Calculated properties

## amorphous In-Ga oxide (In:Ga = 1:2), O atom (bonded to 1 In and 2 Ga; 3.42 Å from the defect) at interstitial H (charge +1; as a hydroxyl; nearest metals Ga at 2.4 Å, In at 2.5 Å, Ga at 2.6 Å, In at 2.7 Å and Ga at 2.8 Å)
DFT-r2SCAN results
remark: such values missed their lab check; a learned potential made the glass
¹⁷O C_Q: 4.91 MHz
EFG asymmetry parameter η: 0.33

## the reaction NH3* + F* → NH2* + HF* on Rh(211)
rev-vdW-DF2 results
length of the breaking N-H bond in the transition state: 1.65 Å
H-F bond length in the transition state (forming bond): 1.01 Å
modulus of the imaginary harmonic frequency of the transition structure on a rigid slab: 207 cm^-1
total net Bader charge of the adsorbed species in the TS geometry: -0.40 e
zero-point energy correction to the forward activation energy: -0.09 eV

## thermal ALD of RhSi on silicon-terminated RhSi(011) (MnP structure type, b < a < c) with bis(ethylene)(cyclopentadienyl)rhodium as the precursor followed by SiH4 as the co-reactant, doses: 10 Pa for 2 s then 100 Pa for 10 s, with 5 s purges
a mean-field microkinetic model on RPBE//rev-vdW-DF2 (worse than guessing on published processes) results
remark: this model missed its lab check; the model has no sink for the precursor's carbon, so any that stays limits growth; no growth of RhSi; that may be false, as this functional puts deposition too far uphill
net Rh gain per ALD cycle at a substrate temperature of 100 °C: 0.00 atoms/nm²
net Si gain per ALD cycle at a substrate temperature of 100 °C: 0.00 atoms/nm²
net Rh gain per ALD cycle at a substrate temperature of 200 °C: 0.00 atoms/nm²
net Si gain per ALD cycle at a substrate temperature of 200 °C: 0.00 atoms/nm²
net Rh gain per ALD cycle at a substrate temperature of 300 °C: 0.00 atoms/nm²
net Si gain per ALD cycle at a substrate temperature of 300 °C: 0.00 atoms/nm²

## amorphous indium gallium zinc oxide with an atomic ratio of In:Ga:Zn = 2:1:2, In atom (bonded to 5 O; 3.82 Å from the defect) at interstitial H (charge -1; as a hydroxyl; nearest metals In at 2.6 Å, In at 2.6 Å, Zn at 2.7 Å, Zn at 2.8 Å and Zn at 3.0 Å)
LAK on r2SCAN geometries results
remark: such values missed their lab check, which had only other elements; a learned potential made the glass; it may ionize in a larger cell; metals trap two of the electrons, and in HSE06 such forms are almost never as stable as charge +1; includes a lasting rearrangement of the glass
¹¹⁵In quadrupole coupling C_Q (eQV_zz/h): 229 MHz